Computed values

With RPBE, we obtain for Si dangling bond back-bonded to two Si and one O near the SiO₂/Si(001) interface (1.2 Å into the Si from interface 1, total charge 0, reaction: Si• + H2 → Si-H + H) (remark: one path at one site in one model; the released atom ends up bonded, not free; the same calculation in HSE06 missed its lab check) a ΔEIS vs. DB⁰ + H₂(g) of 0.35 eV, an energy at the top of the minimum-energy path relative to the unreacted neutral dangling bond and isolated H₂ of 1.27 eV, a final-state energy relative to the isolated neutral dangling bond and gas-phase H₂ of 0.13 eV and a reaction energy ΔEr with non-interacting reactants and non-interacting products of 1.11 eV.

With HSE, we obtain for a Si3≡C• dangling bond near the SiO₂/4H-SiC polar-face interfaces, model 3 (0.7 Å into the 4H-SiC from interface 2, the C face, (000-1), of 4H-SiC against SiO2, total charge 0, reaction: C• + H2 → C-H + H) (remark: one path at one site in one model; this method missed its lab check) a ΔEIS vs. DB⁰ + H₂(g) of 0.14 eV, an energy at the top of the minimum-energy path relative to the unreacted neutral dangling bond and isolated H₂ of 0.42 eV, a final-state energy relative to the isolated neutral dangling bond and gas-phase H₂ of 0.18 eV and a reaction energy ΔEr with non-interacting reactants and non-interacting products of 0.04 eV.